Simulation summary

Within r2SCAN+rVV10, monoclinic Ba4Bi5As2 [P2/m] is found to have an incompressibility of 39 GPa.